Y3ZnN (Cmcm) / DFT (r2SCAN) / yttrium 4d occupation number per atom: 2.0 / band center ε_4d − EF of occupied Y states: -1.80 eV / zinc 3d occupation number per atom: 9.9 / band center ε_3d − EF of occupied Zn states: -7.04 eV / nitrogen 2p occupation number per atom: 4.2 / band center ε_2p − EF of occupied N states: -3.51 eV
AlHf4Si (#97) / DFT (r2SCAN) / bare conduction-electron plasma energy Ep: 3.27 eV / lowest of the three principal unscreened plasma energies: 2.91 eV / lowest volume plasmon energy Ep: 17.26 eV / solar absorptance αs (opaque): 47 % / visible light transmittance of a 10 nm film: 28 % / hyperbolic window width: 0.00 eV
Co4InMg (#216) / DFT (r2SCAN) / unscreened plasma frequency: 6.41 eV / root-mean-square Fermi velocity: 5.02 ×10⁵ m/s / ρλ: 7.66 ×10⁻¹⁶ Ω m² / current spin polarization: 56 %
Ge2O8ScTa (#119) / DFT (r2SCAN) / average Sc Bader charge: 2.18 e / average Ge Bader charge: 2.47 e / average Ta Bader charge: 3.11 e / average O Bader charge: -1.28 e
Cl6Cs2InTl (#225) / r²SCAN+rVV10 / energy spacing of the two uppermost valence bands: 1.22 eV
InPt3Sc2 (#164) / DFT (r2SCAN) / scandium 3d occupation number per atom: 1.8 / band center ε_3d − EF of occupied Sc states: -3.04 eV / platinum 5d occupation number per atom: 9.0 / band center ε_5d − EF of occupied Pt states: -3.56 eV / indium 5s occupation number per atom: 1.2 / band center ε_5s − EF of occupied In states: -6.61 eV
Mg6PdSn (#123), 119Sn Mössbauer spectroscopy / DFT (r2SCAN) / δ(Sn) relative to CaSnO3 or SnO2: 2.09 mm/s / Sn Mössbauer ΔEQ: -0.79 mm/s / Vzz(Sn): 9.50 ×10²¹ V/m² / asymmetry parameter of the electric field gradient at Sn: 0.00
CaUSbO2 (I4mm) / DFT (r2SCAN) / net magnetization: 0.00 μB per atom
IrPdRh (#59) / DFT (r2SCAN) / unscreened plasma frequency: 6.52 eV / root-mean-square Fermi velocity: 4.03 ×10⁵ m/s / ρλ: 5.20 ×10⁻¹⁶ Ω m² / ωp,min: 5.77 eV / largest principal value of ωp: 7.20 eV / resistivity scaling figure of merit ρλ for the best axis: 4.35 ×10⁻¹⁶ Ω m²
Rb2BeSiO4 (Fddd) / DFT (r2SCAN) / energy above the convex hull: 54 meV per atom / cohesive energy (E_coh): 5.24 eV/atom / density ρ: 3.52 g/cm³
Fe5Sn (#12) / DFT (r2SCAN) / iron 3d occupation number per atom: 6.8 / band center ε_3d − EF of occupied Fe states: -2.51 eV / tin 5s occupation number per atom: 1.4 / band center ε_5s − EF of occupied Sn states: -8.93 eV / tin 5p occupation number per atom: 3.3 / band center ε_5p − EF of occupied Sn states: -4.36 eV
LiCoGaF6 (P42nm) / hybrid DFT (HSE06) / calculated smallest valence-to-conduction band separation at the same k-point: 5.29 eV
BiLa2Pd9 (#123) / DFT (r2SCAN) / V/N: 18.1 Å³ per atom
B19 PtV / DFT (r2SCAN) / elastic tensor component C44: 93.7 GPa / elastic tensor component C55: 104 GPa / elastic tensor component C66: 96.4 GPa
CoNiScSn (#216) / DFT (r2SCAN) / volume-normalized absorption cross section of a small nanosphere in water (400–700 nm): 13 μm²/μm³ / volume-normalized absorption cross section of a small nanosphere in water (700–1350 nm): 2.6 μm²/μm³
AuBa2Ga7 (#115) / DFT (r2SCAN) / barium 5d density of states at the Fermi energy per eV per barium atom: 0.38 / gold 5d density of states at the Fermi energy per eV per gold atom: 0.12 / gallium 4s density of states at the Fermi energy per eV per gallium atom: 0.047 / gallium 4p density of states at the Fermi energy per eV per gallium atom: 0.30